Simulation summary

crystal	symmetry	system	method	remark	formation energy [eV per atom]
CdMg2CaTeSe3	Immm, orthorhombic	-	rMS-RPBEl	-	-1.07
Rh5Si2Ge	Pbam, orthorhombic	-	MACE-MPA-0 (machine-learned potential)	-	-0.66
Ti4Fe2Ir4Pd2Zn3Ga	Fmm2	-	r2SCAN meta-GGA	-	-0.60
Ag2Mg4Sr	P42/mnm, tetragonal	-	HSE06 hybrid DFT	doubtful: it includes the strain energy of another functional's geometry	-0.21
Al2AsSb	P3m1, trigonal	-	vdW-DF3-opt1	doubtful: it includes the strain energy of another functional's geometry	-0.30
stibnite Sb2S3	Pnma, orthorhombic	freestanding sheet, 1L	rev-vdW-DF2	-	-0.26
SrSb2O6	C2/m, monoclinic	-	vdW-DF2	-	-1.72
ZnMg2O3	Cmmm, orthorhombic	-	MACE-MPA-0 (machine-learned potential)	-	-2.37
K2RbFrBr3Cl	Pm, monoclinic	-	DFT (PBEsol)	-	-1.86
Cr3CN	Cmcm, orthorhombic	-	BEEF-vdW	-	-0.22
Sn2VO6	C2/m, monoclinic	-	DFT (PBEsol)	-	-1.87
CoSc2SiGe	C2/m, monoclinic	-	DFT-LDA	doubtful: it includes the strain energy of another functional's geometry	-0.93
Zn2Si2PSbAs2	C2, monoclinic	-	DFT (PBEsol)	-	-0.13
Pt3Mg5	I4/mcm, tetragonal	-	rMS-RPBEl	doubtful: it includes the strain energy of another functional's geometry	-0.67
BiInSn4Ni6	Amm2, orthorhombic	-	SevenNet-l3i5 (machine-learned potential)	-	-0.17
W5NbTa4	Cmmm, orthorhombic	-	HSE06 hybrid DFT	-	-0.09
Y2C3N6	C2/m, monoclinic	-	r2SCAN meta-GGA	-	-1.01
Pb2CGe	R3m, rhombohedral	-	DFT (PBEsol)	-	1.03
In2Cu2Se3S	C2, monoclinic	-	TM	doubtful: it includes the strain energy of another functional's geometry	-0.38
Zn2HgS2Se	R3m, rhombohedral	-	MACE-MPA-0 (machine-learned potential)	-	-0.53
SrBiBS4	C2/m	-	HSE06 hybrid DFT	doubtful: it includes the strain energy of another functional's geometry	-0.97
Ge5Si	C2/m, monoclinic	-	PET-OMAD-S (machine-learned potential)	-	0.01
MnK2Cl4Br2	I4/mmm, tetragonal	-	r2SCAN meta-GGA	-	-1.64
Zn3Sb2O6	P21/c	-	DFT (PBEsol)	-	-1.38
Cu3CoY8S4	Cm, monoclinic	-	r2SCAN meta-GGA	-	-1.26
W2TaS6	Cm, monoclinic	-	r²SCAN+D3(BJ)	-	-1.09
Cd2La2AgKF12	P-6, hexagonal	-	HSE06 hybrid DFT	-	-3.14
BiInAg	F-43m, cubic	-	r2SCAN meta-GGA	-	0.06
Zn3Ti3N	Fd-3m, cubic	-	r²SCAN+rVV10	-	-0.84
PdScY	Pnma, orthorhombic	-	HSE06 hybrid DFT	doubtful: it includes the strain energy of another functional's geometry	-0.76
CuFe3Sc2	P63/mmc, hexagonal	-	MACE-MPA-0 (machine-learned potential)	-	-0.20
NiAu2Zn	P4mm	-	HSE06 hybrid DFT	doubtful: it includes the strain energy of another functional's geometry	-0.09